DFT results

compound	theory	remark	activation energy relative to the separately adsorbed reactants [eV]
the reaction CCHCHCHCCHO* + O* → CCCHCHCCHO* + OH* on Mo(111)	rev-vdW-DF2	this method missed its lab check	1.09
RuO3(OH)* + H* → RuO3* + H2O* step on the (10-15) surface of Ru	RPBE//rev-vdW-DF2	the saddle is only one stage's, and another may be higher; DFT didn't follow the whole path	1.08